Computed values

A neutral La vacancy (VLa) in CaMgLaAg (No. 99) (32-atom cell) was studied in LDA, where its density of states within about 0.4 eV of the Fermi level equals 0.860 states/eV per atom.
Al incorporated on the Ni sublattice (AlNi) in hexagonal Ni3N (1 in 18) was studied in PBEsol, where its density of states within about 0.4 eV of the Fermi level equals 0.585 states/eV per atom.
Within PET-OMat-S (machine-learned potential), Cu incorporated on the Ni sublattice (CuNi) (next to 8 Al, 5 Ni and 1 Ru) in RuCo2Ni3Al6 (No. 25) (1 in 6) is found to have a substitution energy of 0.81 eV.
A neutral W vacancy (VW) (site 3 of 3) in NbW3S6Se2 (No. 156) (48-atom cell, from the pure elements) was studied in HSE06+D3(BJ) (remark: doubtful: it includes the strain energy of another functional's geometry), where its formation energy equals 6.42 eV.
Within PBEsol+DMFT, the (001) surface of CrBr2 (No. 136) (9.4 Å film) is found to have a calculated band gap of 1.14 eV.
The (10-11) surface of Ag4In (No. 166) (7.7 Å film) was studied in r2SCAN+D3(BJ), where its density of states within about 0.2 eV of the Fermi level equals 0.323 states/eV per atom.
The (10-10) surface of Pd5Zn (P-62m) (4.1 Å film) was studied in HSE06 (remark: doubtful: it includes the strain energy of another functional's geometry), where its surface energy equals 1.53 J/m².
Within PBEsol, a neutral Ta vacancy (VTa) in TiTaCo2 (No. 123) (32-atom cell, from the pure elements) is found to have a formation energy of 3.04 eV.
When bulk YCuOSe (tetragonal, P4/nmm) is measured, the optical gap is 2.58 eV (powder, direct, diffuse reflection). Within r2SCAN+D3(BJ)-ATM, the (100) surface of YCuOSe (No. 129) (9.6 Å film) is found to have a calculated band gap of 1.23 eV.
The (110) surface of CrNiN2 (No. 122) (6.1 Å film) was studied in r²SCAN (remark: doubtful), where its density of states within about 0.2 eV of the Fermi level equals 0.308 states/eV per atom, its spin polarisation near the Fermi level equals 33.72 % and its largest spin moment on one atom equals 1.470 μB.
Within MACE-MPA-0 (machine-learned potential), a neutral S vacancy (VS) (site 2 of 2) in Y8C3NS4 (No. 166) (32-atom cell, from the pure elements) is found to have a formation energy of 4.19 eV.
Within SG4, the (100) surface of KBH4 (No. 137) (4.6 Å film) is found to have a surface energy of 0.17 J/m².
Within r²SCAN, TiHf2NbC4 (R3m) is found to have a lattice constant a of 3.205 Å and a lattice constant c of 31.27 Å.
Within r2SCAN+SOC, the (100) surface of RuSn2 (No. 140) (12.7 Å film) is found to have a surface energy of 1.13 J/m².
Within PET-OMAD-S (machine-learned potential), Sr2Ca2Mg (I4/mmm) (remark: without LO-TO splitting) is found to have a highest zone-center phonon of 163 cm⁻¹.
Sb substituting for Sn (site 1 of 7) in CdSn7O8 (P4mm) (1 in 14) was studied in r2SCAN+D3(BJ) (remark: doubtful), where its substitution energy equals 1.20 eV.
Within PBEsol, TiTaCo2Al2Ni2 (No. 8) is found to have a mean distance from Al to its 12 nearest neighbours of 2.637 Å and a mean distance from Ni to its 12 nearest neighbours of 2.625 Å.
A neutral Te interstitial in AgMnInTe3 (P1) (36-atom cell) was studied in HSE06, where its calculated widest gap near the Fermi level equals 1.240 eV, its calculated gap between filled and empty levels equals 1.240 eV, its net spin moment of the cell equals 0.000 μB and its largest spin moment on one atom equals 4.476 μB.
Within HSE03, the (100) surface of IrIn (No. 12) (12.0 Å film) is found to have a work function of 4.07 eV.
Within PBEsol, a neutral Ta vacancy in VTaO4 (I-4m2) (30-atom cell, from the pure elements) is found to have a formation energy of 3.60 eV.
The (010) surface of CaBiO2Cl (No. 11) (8.2 Å film) was studied in r2SCAN+D4+SOC (remark: doubtful: it includes the strain energy of another functional's geometry), where its surface energy equals 0.64 J/m².
Within HSE06, the (101) surface of PtPd2Al (No. 140) (11.1 Å film) is found to have a work function of 4.96 eV.
The (110) surface of MgSc2Fe (No. 123) (8.8 Å film) was studied in HSEsol, where its density of states within about 0.2 eV of the Fermi level equals 0.616 states/eV per atom.
A neutral Si-on-Ge antisite in Zn2GeSiN4 (I-42m) (40-atom cell, from the pure elements) was studied in r²SCAN, where its formation energy equals -2.22 eV.